Computed values

| formula | space group | method | reduction in band dispersion at E$_{F}$ by G₀W₀ corrections to r²SCAN [%] | G0W0 occupied bandwidth (r2SCAN starting point) [eV] | Z(E$_{F}$) from r2SCAN-based G0W0 |
|---|---|---|---|---|---|
| BaLaScTaO$_{6}$ | F$\bar{4}$3m, #216 | G0W0 from r²SCAN | -60 | 0.79 | 0.44 |
| K$_{3}$BaHf$_{2}$W$_{2}$O$_{12}$ | P$\bar{4}$m2, #115 | G0W0 from r²SCAN | 6 | 0.31 | 0.59 |
| BaInNb$_{2}$O$_{6}$ | Fm$\bar{3}$m, #225 | G0W0 from r²SCAN | -16 | 8.06 | 0.65 |
| Ta$_{2}$O$_{3}$F$_{3}$ | R$\bar{3}$m, #166 | G0W0 from r²SCAN | 8 | 0.49 | 0.58 |
| SnNb2O5F | Pmm2 | G0W0 from r²SCAN | 8 | 0.63 | 0.57 |
| SnF$_{3}$ | P6/mmm, #191 | G0W0 from r²SCAN | 1 | 3.35 | 0.58 |
| ZnIn$_{3}$N$_{4}$ | P$\bar{4}$3m, #215 | G0W0 from r²SCAN | 3 | 5.92 | 0.60 |
| Sr$_{2}$ZrNbO$_{6}$ | C2/m, #12 | G0W0 from r²SCAN | 11 | 0.57 | 0.57 |
| Ca$_{2}$AlGeO$_{6}$ | P2$_{1}$/c, #14 | G0W0 from r²SCAN | 6 | 7.67 | 0.47 |
| LiMoO$_{3}$ | R3c, #161 | G0W0 from r²SCAN | 10 | 1.00 | 0.61 |
| TlSb2O6 | P-31m | G0W0 from r²SCAN | -7 | 2.28 | 0.56 |
| SnCl$_{3}$ | R$\bar{3}$c, #167 | G0W0 from r²SCAN | -13 | 1.45 | 0.59 |